Relaxed structures from a DFT study of interstitial Ag at the perfect screw dislocation in ZnS (F-43m)

They can include metastable forms and reference structures, such as a clean host or a free molecule. Learned potentials proposed many of the starting structures, and made any amorphous part.

The host after the guest has left (288 S and 288 Zn atoms), relaxed in r2SCAN:
576
Lattice="20.1315 -18.6379 1.9058 19.5898 18.6379 -1.9058 0 0 15.2456" pbc="T T T"
Zn 13.951 9.642 -0.713
Zn 27.17 9.768 -0.723
S 13.958 11.961 -0.701
Zn 24.956 6.652 -0.599
S 18.363 8.897 -0.553
S 24.971 8.98 -0.582
S 22.768 5.847 -0.505
Zn 18.355 6.568 -0.52
Zn 20.553 9.701 -0.511
Zn 16.143 12.759 -0.491
S 20.555 12.03 -0.422
Zn 22.743 12.835 -0.442
S 16.13 15.08 -0.286
S 22.711 15.162 -0.232
Zn 18.301 15.891 -0.193
S 1.909 -0.386 0.129
S 35.069 -0.471 0.18
Zn 37.233 0.339 0.17
Zn 4.08 0.43 0.195
Zn 25.152 -2.692 0.292
Zn 11.925 -2.744 0.399
S 8.48 -0.347 0.397
S 4.037 2.752 0.434
S 29.653 -3.43 0.524
Zn 6.225 3.539 0.612
Zn 32.751 3.443 0.657
S 6.225 5.865 0.663
Zn 29.658 -5.769 0.753
S 32.707 5.782 0.795
Zn 8.434 6.61 0.884
Zn 10.632 9.715 0.934
S 30.478 2.797 0.982
Zn 9.795 -5.756 1.129
S 10.658 2.679 1.066
S 12.85 5.776 1.119
Zn 28.263 6.661 1.087
Zn 31.856 -2.709 1.222
Zn 10.642 0.353 1.157
S 15.059 8.868 1.208
S 28.277 8.985 1.159
S 7.588 -6.539 1.311
Zn 30.292 0.578 1.345
Zn 12.866 3.442 1.272
S 26.067 5.883 1.297
Zn 15.055 6.541 1.277
Zn 17.252 9.663 1.348
Zn 23.857 9.744 1.337
S 9.812 -3.426 1.358
Zn 26.044 3.56 1.387
S 19.468 5.805 1.395
Zn 21.656 6.611 1.4
S 21.666 8.94 1.39
S 17.255 11.989 1.415
S 23.862 12.074 1.445
S 17.281 2.671 1.456
S 23.87 2.745 1.521
Zn 19.468 3.476 1.518
Zn 19.44 12.794 1.494
Zn 5.301 -2.659 1.619
S 15.128 -0.466 1.575
S 28.235 -0.354 1.688
Zn 17.31 0.342 1.673
S 19.415 15.119 1.695
Zn 21.592 15.933 1.7
S 21.719 -0.396 1.778
Zn 23.889 0.419 1.766
S 19.658 -3.522 2.069
Zn 15.257 -2.77 2.078
Zn 21.842 -2.718 2.095
S 5.185 -0.354 2.084
S 38.351 -0.427 2.05
Zn 33.918 0.276 2.117
Zn 0.801 0.388 2.054
S 26.285 -3.456 2.24
Zn 19.753 -15.163 2.309
S 17.514 -6.647 2.348
Zn 19.704 -5.849 2.291
S 13.085 -3.561 2.312
Zn 28.489 -2.679 2.345
S 31.83 -0.65 2.291
Zn 7.351 0.453 2.305
S 17.565 -15.967 2.355
S 19.743 -12.831 2.423
Zn 21.937 -12.033 2.436
S 21.938 -9.701 2.423
Zn 17.522 -8.977 2.446
S 24.128 -6.577 2.362
Zn 15.328 -12.092 2.531
Zn 24.136 -8.91 2.491
Zn 26.331 -5.795 2.471
S 33.831 2.624 2.516
S 7.339 2.769 2.53
S 15.323 -9.76 2.579
Zn 13.107 -5.874 2.554
S 28.559 -9.694 2.677
S 30.762 -6.591 2.704
Zn 31.608 6.59 2.733
S 9.541 5.814 2.819
Zn 10.9 -8.909 2.873
Zn 9.542 3.481 2.926
Zn 29.329 3.573 2.928
S 11.738 8.909 2.871
S 10.902 -6.577 2.989
S 29.379 5.883 2.967
Zn 11.746 6.577 2.996
Zn 32.982 -5.895 3.096
Zn 13.951 9.642 3.098
Zn 27.17 9.768 3.089
S 13.958 11.961 3.11
Zn 6.469 -5.772 3.246
S 32.984 -3.594 3.202
S 11.811 -0.523 3.215
S 13.969 2.645 3.211
S 16.163 5.767 3.201
Zn 24.956 6.652 3.213
S 24.971 8.98 3.23
S 27.161 2.783 3.287
Zn 16.165 3.437 3.339
S 22.768 5.847 3.306
Zn 18.355 6.568 3.291
S 18.363 8.897 3.259
Zn 20.553 9.701 3.3
Zn 16.143 12.759 3.321
Zn 8.599 -2.615 3.414
Zn 13.985 0.305 3.431
S 20.581 2.708 3.44
Zn 22.762 3.519 3.419
S 20.555 12.03 3.39
Zn 22.743 12.835 3.37
S 6.429 -3.439 3.48
Zn 35.138 -2.785 3.539
S 16.13 15.08 3.525
S 18.432 -0.429 3.61
Zn 27.134 0.467 3.569
S 22.711 15.162 3.579
Zn 18.301 15.891 3.618
S 24.988 -0.371 3.694
Zn 20.61 0.381 3.659
S 1.909 -0.386 3.94
S 16.368 -3.553 4.003
S 22.962 -3.487 4.03
Zn 18.547 -2.747 3.952
S 35.07 -0.471 3.991
Zn 37.234 0.34 3.982
Zn 4.08 0.43 4.006
Zn 25.152 -2.691 4.103
S 20.871 -15.924 4.201
Zn 23.057 -15.121 4.25
S 20.815 -6.613 4.209
Zn 23.009 -5.818 4.247
Zn 11.925 -2.744 4.21
S 8.48 -0.347 4.209
S 4.037 2.752 4.246
Zn 16.441 -15.209 4.287
S 23.05 -12.791 4.344
Zn 18.629 -12.075 4.336
S 18.629 -9.741 4.349
Zn 20.825 -8.945 4.322
Zn 16.407 -5.875 4.25
S 29.653 -3.43 4.335
S 16.431 -12.87 4.419
S 25.249 -9.672 4.413
S 14.216 -6.656 4.448
S 27.45 -6.563 4.407
Zn 6.225 3.539 4.424
Zn 25.247 -12.004 4.461
Zn 14.219 -8.982 4.499
Zn 32.751 3.442 4.468
S 6.225 5.865 4.474
Zn 27.456 -8.9 4.556
Zn 29.658 -5.769 4.564
S 32.707 5.781 4.607
S 12.007 -9.715 4.747
Zn 8.434 6.61 4.695
Zn 10.632 9.715 4.746
S 30.478 2.797 4.794
Zn 9.795 -5.756 4.94
S 10.658 2.679 4.877
S 12.85 5.776 4.93
Zn 28.263 6.66 4.898
Zn 31.855 -2.709 5.034
Zn 10.642 0.353 4.968
S 15.059 8.868 5.02
S 28.277 8.984 4.97
S 7.588 -6.539 5.123
Zn 12.866 3.442 5.084
S 26.068 5.882 5.108
Zn 15.055 6.541 5.088
Zn 23.857 9.744 5.149
S 9.812 -3.426 5.169
Zn 30.292 0.578 5.156
Zn 26.045 3.559 5.197
S 19.467 5.805 5.207
Zn 21.656 6.611 5.211
S 21.666 8.94 5.202
Zn 17.252 9.663 5.159
S 17.255 11.989 5.227
S 17.281 2.671 5.268
S 23.871 2.745 5.332
Zn 19.468 3.476 5.33
S 23.862 12.074 5.257
Zn 19.44 12.794 5.305
Zn 5.301 -2.659 5.431
S 15.128 -0.466 5.387
S 28.236 -0.353 5.499
Zn 17.31 0.342 5.484
S 19.415 15.119 5.506
Zn 21.592 15.933 5.512
S 21.72 -0.396 5.589
Zn 23.89 0.419 5.577
S 19.658 -3.522 5.88
Zn 15.257 -2.77 5.89
Zn 21.842 -2.718 5.907
S 5.185 -0.354 5.896
S 38.352 -0.427 5.861
Zn 33.917 0.275 5.928
Zn 0.801 0.388 5.866
Zn 19.754 -15.163 6.121
Zn 19.704 -5.849 6.102
S 13.085 -3.561 6.123
S 26.286 -3.455 6.051
S 31.829 -0.65 6.103
Zn 7.351 0.453 6.117
S 17.565 -15.967 6.167
S 19.743 -12.831 6.234
Zn 21.938 -12.033 6.248
S 21.938 -9.701 6.235
S 17.514 -6.647 6.16
S 24.128 -6.577 6.173
Zn 28.49 -2.678 6.157
Zn 15.328 -12.092 6.342
Zn 17.522 -8.977 6.257
Zn 24.136 -8.91 6.302
Zn 26.331 -5.794 6.282
S 33.831 2.624 6.327
S 7.339 2.769 6.341
S 15.323 -9.76 6.391
Zn 13.107 -5.874 6.365
S 28.559 -9.694 6.488
S 30.762 -6.591 6.516
Zn 31.608 6.59 6.544
S 9.541 5.814 6.631
Zn 10.9 -8.91 6.684
Zn 9.541 3.481 6.738
Zn 29.329 3.573 6.74
S 11.738 8.909 6.683
S 10.902 -6.577 6.8
S 29.379 5.883 6.778
Zn 11.746 6.577 6.807
Zn 32.982 -5.896 6.907
Zn 13.951 9.642 6.91
Zn 27.17 9.768 6.9
S 13.958 11.961 6.922
S 32.985 -3.595 7.013
S 11.811 -0.523 7.026
S 13.969 2.645 7.022
S 16.163 5.768 7.012
Zn 24.956 6.652 7.024
S 24.971 8.98 7.041
Zn 6.469 -5.772 7.058
S 27.161 2.783 7.098
S 22.768 5.847 7.118
Zn 18.355 6.568 7.103
S 18.363 8.897 7.07
Zn 20.553 9.701 7.111
Zn 16.143 12.759 7.132
Zn 8.599 -2.615 7.225
Zn 13.985 0.306 7.242
Zn 16.165 3.437 7.15
Zn 22.763 3.519 7.23
S 20.555 12.03 7.201
Zn 22.743 12.835 7.181
S 6.429 -3.439 7.291
S 20.581 2.708 7.251
S 16.13 15.08 7.337
Zn 35.138 -2.786 7.351
S 18.432 -0.429 7.421
Zn 27.134 0.466 7.381
S 22.711 15.162 7.391
Zn 18.301 15.891 7.43
S 24.989 -0.371 7.505
Zn 20.611 0.381 7.47
S 16.368 -3.553 7.814
S 22.962 -3.487 7.841
Zn 18.547 -2.747 7.764
S 35.07 -0.471 7.802
S 1.909 -0.386 7.751
Zn 37.234 0.34 7.793
Zn 4.08 0.43 7.818
Zn 25.152 -2.691 7.915
S 20.871 -15.924 8.012
S 20.815 -6.613 8.02
Zn 11.925 -2.744 8.022
S 8.48 -0.347 8.02
Zn 16.44 -15.21 8.099
Zn 23.057 -15.12 8.061
Zn 18.629 -12.075 8.148
Zn 20.825 -8.945 8.134
Zn 16.407 -5.875 8.062
Zn 23.009 -5.818 8.058
S 29.653 -3.43 8.147
S 4.037 2.752 8.057
S 16.431 -12.87 8.23
S 23.05 -12.791 8.156
S 18.63 -9.741 8.16
S 25.249 -9.672 8.224
S 27.45 -6.563 8.218
Zn 6.225 3.539 8.235
Zn 25.247 -12.004 8.272
Zn 14.219 -8.982 8.31
S 14.216 -6.656 8.259
Zn 32.751 3.442 8.28
S 6.225 5.865 8.286
Zn 27.456 -8.9 8.367
Zn 29.658 -5.769 8.376
S 32.707 5.781 8.418
Zn 8.434 6.61 8.507
S 12.007 -9.715 8.558
S 30.478 2.798 8.606
Zn 10.632 9.715 8.557
S 10.658 2.679 8.689
S 12.85 5.776 8.742
Zn 28.263 6.66 8.709
Zn 9.795 -5.756 8.751
Zn 31.856 -2.71 8.845
Zn 10.642 0.353 8.78
S 15.059 8.868 8.831
S 28.277 8.984 8.781
S 7.588 -6.539 8.934
Zn 12.866 3.442 8.895
S 26.068 5.882 8.92
Zn 15.055 6.541 8.9
S 9.812 -3.426 8.981
Zn 30.294 0.579 8.969
Zn 26.045 3.559 9.009
S 19.468 5.805 9.018
Zn 21.656 6.611 9.023
S 21.666 8.94 9.013
Zn 17.252 9.663 8.97
Zn 23.857 9.743 8.96
S 17.255 11.989 9.038
S 17.281 2.671 9.079
S 23.871 2.745 9.144
Zn 19.468 3.476 9.141
S 23.862 12.074 9.068
Zn 19.44 12.794 9.116
Zn 5.301 -2.659 9.242
S 15.128 -0.466 9.198
S 28.237 -0.352 9.311
Zn 17.31 0.343 9.295
S 19.415 15.119 9.318
Zn 21.592 15.933 9.323
S 21.72 -0.396 9.4
Zn 23.891 0.419 9.388
S 19.658 -3.522 9.691
Zn 15.257 -2.77 9.701
Zn 21.842 -2.718 9.718
S 5.185 -0.354 9.707
S 38.352 -0.427 9.673
Zn 33.918 0.274 9.739
Zn 0.801 0.388 9.677
Zn 19.754 -15.163 9.932
Zn 19.704 -5.849 9.914
S 13.085 -3.561 9.934
S 26.286 -3.455 9.862
S 31.83 -0.652 9.914
Zn 7.351 0.453 9.928
S 17.565 -15.967 9.978
S 19.743 -12.831 10.046
S 21.938 -9.701 10.046
S 17.514 -6.647 9.971
S 24.128 -6.577 9.984
Zn 28.491 -2.677 9.968
Zn 21.938 -12.033 10.059
Zn 17.522 -8.977 10.069
Zn 24.136 -8.91 10.114
Zn 26.331 -5.794 10.094
S 33.831 2.623 10.139
Zn 15.328 -12.092 10.154
S 15.323 -9.76 10.202
Zn 13.107 -5.874 10.176
S 7.339 2.769 10.152
S 28.559 -9.694 10.3
S 30.762 -6.591 10.327
S 9.541 5.814 10.442
Zn 31.608 6.59 10.355
Zn 10.9 -8.91 10.495
Zn 9.542 3.481 10.549
S 11.738 8.909 10.494
S 10.902 -6.577 10.611
Zn 29.329 3.573 10.552
S 29.379 5.883 10.59
Zn 11.746 6.577 10.619
Zn 32.982 -5.895 10.718
Zn 13.951 9.642 10.721
Zn 27.17 9.768 10.711
S 13.958 11.961 10.733
S 32.985 -3.595 10.825
S 11.811 -0.523 10.838
S 13.969 2.645 10.834
S 16.163 5.767 10.824
Zn 24.956 6.652 10.835
Zn 6.469 -5.772 10.869
S 27.16 2.783 10.91
S 22.768 5.847 10.929
Zn 18.355 6.568 10.914
S 18.363 8.897 10.881
S 24.971 8.98 10.852
Zn 20.553 9.701 10.923
Zn 16.143 12.759 10.943
Zn 8.599 -2.615 11.037
Zn 16.165 3.437 10.962
Zn 22.762 3.519 11.042
S 20.555 12.03 11.013
Zn 22.743 12.835 10.992
S 6.429 -3.439 11.103
Zn 13.985 0.305 11.054
S 20.581 2.708 11.062
S 16.13 15.08 11.149
Zn 35.138 -2.785 11.162
S 18.432 -0.429 11.233
Zn 27.133 0.467 11.192
S 22.711 15.162 11.202
Zn 18.301 15.891 11.241
S 24.989 -0.371 11.317
Zn 20.61 0.381 11.281
S 16.368 -3.553 11.626
Zn 18.547 -2.747 11.575
S 35.069 -0.471 11.614
S 1.909 -0.386 11.563
Zn 37.233 0.339 11.604
Zn 4.08 0.43 11.629
S 22.962 -3.487 11.652
Zn 25.152 -2.692 11.726
S 20.871 -15.924 11.823
S 20.815 -6.613 11.832
Zn 11.925 -2.744 11.833
S 8.48 -0.347 11.832
Zn 16.439 -15.21 11.91
Zn 23.057 -15.12 11.873
Zn 20.825 -8.945 11.945
Zn 16.407 -5.875 11.873
Zn 23.009 -5.818 11.869
S 4.037 2.752 11.869
S 16.431 -12.87 12.042
S 23.05 -12.791 11.967
Zn 18.629 -12.075 11.959
S 18.629 -9.741 11.972
S 25.249 -9.672 12.036
S 27.45 -6.563 12.03
S 29.653 -3.43 11.958
Zn 6.225 3.539 12.047
Zn 25.247 -12.004 12.083
Zn 14.219 -8.982 12.121
S 14.216 -6.656 12.071
Zn 32.75 3.442 12.091
S 6.225 5.865 12.097
Zn 27.456 -8.9 12.179
Zn 29.658 -5.769 12.187
S 32.707 5.782 12.23
Zn 8.434 6.61 12.318
S 12.007 -9.715 12.369
S 30.477 2.799 12.419
Zn 10.632 9.715 12.369
S 10.657 2.679 12.5
Zn 28.263 6.66 12.521
Zn 9.795 -5.756 12.563
Zn 10.642 0.353 12.591
S 12.85 5.776 12.553
S 15.059 8.868 12.643
S 28.277 8.985 12.593
S 7.588 -6.539 12.745
Zn 31.856 -2.71 12.655
Zn 12.866 3.442 12.706
S 26.068 5.883 12.731
Zn 15.055 6.541 12.711
S 9.812 -3.426 12.792
Zn 30.289 0.581 12.786
Zn 26.044 3.56 12.82
S 19.468 5.805 12.829
Zn 21.656 6.611 12.834
S 21.666 8.94 12.824
Zn 17.252 9.663 12.782
Zn 23.857 9.744 12.772
S 17.255 11.989 12.85
S 17.281 2.671 12.891
S 23.862 12.074 12.88
Zn 19.44 12.794 12.928
S 15.128 -0.466 13.009
S 23.871 2.745 12.955
Zn 19.468 3.476 12.953
Zn 5.301 -2.659 13.054
S 28.233 -0.351 13.125
Zn 17.31 0.342 13.107
S 19.415 15.119 13.129
Zn 21.592 15.933 13.134
S 21.72 -0.396 13.211
Zn 23.89 0.419 13.199
S 19.658 -3.522 13.503
Zn 15.257 -2.77 13.513
Zn 21.842 -2.718 13.529
S 5.185 -0.354 13.519
S 38.351 -0.427 13.484
Zn 0.801 0.388 13.489
Zn 33.917 0.275 13.551
Zn 19.753 -15.163 13.743
Zn 19.704 -5.849 13.725
S 13.085 -3.561 13.746
S 26.286 -3.455 13.674
S 31.828 -0.652 13.724
Zn 7.351 0.453 13.74
S 17.565 -15.967 13.79
S 17.514 -6.647 13.782
S 24.128 -6.577 13.796
Zn 28.49 -2.676 13.779
S 19.743 -12.831 13.857
Zn 21.937 -12.033 13.87
S 21.938 -9.701 13.857
Zn 17.522 -8.977 13.88
Zn 24.136 -8.91 13.925
Zn 26.331 -5.794 13.905
Zn 15.328 -12.092 13.965
S 15.323 -9.76 14.013
Zn 13.107 -5.874 13.988
S 33.831 2.624 13.95
S 7.339 2.769 13.964
S 28.559 -9.694 14.111
S 30.762 -6.591 14.138
Zn 31.608 6.59 14.166
Zn 10.901 -8.91 14.307
S 9.541 5.814 14.253
S 11.738 8.909 14.305
S 10.902 -6.577 14.423
Zn 9.542 3.481 14.36
Zn 29.328 3.575 14.364
S 29.379 5.885 14.402
Zn 11.746 6.577 14.43
Zn 32.982 -5.896 14.529
S 32.985 -3.595 14.636
S 11.811 -0.523 14.649
S 13.969 2.645 14.645
S 16.163 5.767 14.635
Zn 6.469 -5.772 14.68
S 27.16 2.784 14.722
Zn 8.599 -2.615 14.848
Zn 16.165 3.437 14.773
S 6.429 -3.439 14.914
Zn 13.985 0.305 14.865
S 20.581 2.708 14.874
Zn 22.762 3.519 14.853
Zn 35.138 -2.786 14.974
S 18.432 -0.429 15.044
Zn 27.13 0.468 15.005
S 24.987 -0.371 15.128
Zn 20.61 0.381 15.093
S 16.368 -3.553 15.437
Zn 18.547 -2.747 15.387
S 22.962 -3.487 15.464
S 20.871 -15.924 15.635
S 20.815 -6.613 15.643
Zn 16.441 -15.209 15.721
Zn 23.057 -15.121 15.684
Zn 16.407 -5.875 15.684
Zn 23.009 -5.818 15.681
S 23.05 -12.791 15.779
Zn 18.629 -12.075 15.77
S 18.629 -9.741 15.783
S 25.249 -9.672 15.847
Zn 20.825 -8.945 15.756
S 27.45 -6.563 15.841
S 16.431 -12.87 15.853
Zn 25.247 -12.004 15.895
Zn 14.219 -8.982 15.933
S 14.216 -6.656 15.882
Zn 27.456 -8.9 15.99
S 12.007 -9.715 16.181
